Computed values

At the r2SCAN level, Ce-doped tetragonal HfO2 (P42/nmc) with 6.25% of the cation sites substituted (coherent with the (111) plane of the polar phase at 0% biaxial strain, in its own most stable orientation, one SQS supercell (Hf30Ce2O64)) (remark: not checked against measurements) shows a mean high-frequency relative permittivity of 4.89. According to LDA, Ce-doped tetragonal Hf0.5Zr0.5O2 (P42/nmc) with 6.25% of the cation sites substituted (coherent with the (001) plane of the polar phase at 0% biaxial strain, in its own most stable orientation, one SQS supercell (Hf15Zr15Ce2O64)) (remark: not checked against measurements) has a mean high-frequency relative permittivity of 5.54. According to HSE06, t-HfO2 (space group P42/nmc) co-doped with 12.5% La and 6.25% Ce on cation sites plus 3.12% compensating V_O per O site (cell and ions relaxed to zero stress, single Hf26La4Ce2O62 SQS cell) (remark: not checked against measurements; the tetragonal cell is distorted, and is tetragonal only on average; the cell is held, and may deform if free) has a mean high-frequency relative permittivity of 4.42. At the PBEsol level, C-doped tetragonal Hf0.5Zr0.5O2 (P42/nmc) with 3.12% of the cation sites substituted (cell and ions relaxed to zero stress, single Zr16Hf15CO64 SQS cell) (remark: not checked against measurements; the tetragonal cell is distorted, and is tetragonal only on average) shows a mean high-frequency relative permittivity of 5.25. At the LDA level, P21/c monoclinic Hf0.5Zr0.5O2 with 6.25% Y and 6.25% Ga cation-site substitution and 3.12% compensating O-site vacancies (cell and ions relaxed to zero stress, single Hf14Zr14Y2Ga2O62 SQS cell) (remark: not checked against measurements) shows a mean high-frequency relative permittivity of 4.98. According to LDA, tetragonal (P42/nmc) ZrO2 with Sr on 3.12% of the cation sites and W on 3.12% of the cation sites (stress-free, one quasi-random Zr30SrWO64 cell) (remark: not checked against measurements) has a mean high-frequency relative permittivity of 5.58. At the r²SCAN+rVV10 level, sub-stoichiometric tetragonal ZrO2 (P42/nmc) with 1.56% uncompensated vacancies on O sites (lattice-matched to the (001) plane of the polar phase at -2% biaxial strain, in its own lowest-energy orientation, Zr32O63 supercell) (remark: not checked against measurements) shows a mean high-frequency relative permittivity of 5.32. According to r²SCAN+rVV10, ZrO2:Zn (3.12 cat%) in the monoclinic P21/c phase with compensating V_O on 1.56% of sites (cell and ions relaxed to zero stress, single Zr31ZnO63 SQS cell) (remark: not checked against measurements) has a mean high-frequency relative permittivity of 4.84. According to r2SCAN, monoclinic ZrO2 (P21/c) alloyed with Gd and Nb at 12.5% and 12.5% of the metal sites, respectively (cell and ions relaxed to zero stress, single Zr24Gd4Nb4O64 SQS cell) (remark: not checked against measurements) has a mean high-frequency relative permittivity of 4.96. According to HSE06, P42/nmc tetragonal ZrO2:(Nb,N), Nb on 12.5% of cation sites, N on 6.25% of anion sites (cell and ions relaxed to zero stress, single Zr28Nb4O60N4 SQS cell) (remark: not checked against measurements; the tetragonal cell is distorted, and is tetragonal only on average) has a mean high-frequency relative permittivity of 5.02. According to HSE06, Pca2₁ Hf0.5Zr0.5O2 with 18.8% Ga on cation sites, compensated by vacancies on 4.69% of O sites (cell and ions relaxed to zero stress, single Hf13Zr13Ga6O61 SQS cell) (remark: not checked against measurements) has a mean high-frequency relative permittivity of 4.35. According to r²SCAN+rVV10, a monoclinic (P21/c) ZrO2 supercell with 12.5 La atoms per 100 cation sites and 3.12 compensating vacancies per 100 O sites, with the dopants filling consecutive cation planes stacked along [001] of the polar phase (no external stress, supercell composition Zr28La4O62) (remark: not checked against measurements) has a mean high-frequency relative permittivity of 4.81. At the HSE06 level, gallium and fluorine co-doped monoclinic Hf0.5Zr0.5O2 (P21/c) with cation-site and anion-site dopant fractions of 6.25% and 3.12% respectively (cell and ions relaxed to zero stress, single Hf15Zr15Ga2O62F2 SQS cell) (remark: not checked against measurements) shows a mean high-frequency relative permittivity of 4.30. According to r²SCAN+rVV10, the tetragonal polymorph (P42/nmc) of HfO2 alloyed with cerium on 12.5% of the metal sites with the solute atoms clustered next to one another (no external stress, supercell composition Hf28Ce4O64) (remark: not checked against measurements; the tetragonal cell is distorted, and is tetragonal only on average; the cell is held, and may deform if free) has a mean high-frequency relative permittivity of 5.03. According to r²SCAN+rVV10, La-doped t-Hf0.5Zr0.5O2 (P42/nmc) with 6.25% cation substitution, 1.56% charge-compensating and 1.56% uncompensated O vacancies per O site (cell and ions relaxed to zero stress, single Hf15Zr15La2O62 SQS cell) (remark: not checked against measurements; the tetragonal cell is distorted, and is tetragonal only on average; the cell is held, and may deform if free) has a mean high-frequency relative permittivity of 5.09. At the HSE06 level, tetragonal (P42/nmc) HfO2 with Sc on 6.25% of the cation sites and Ta on 6.25% of the cation sites (stress-free, one quasi-random Hf28Sc2Ta2O64 cell) (remark: not checked against measurements; the tetragonal cell is distorted, and is tetragonal only on average; the cell is held, and may deform if free) shows a mean high-frequency relative permittivity of 4.47.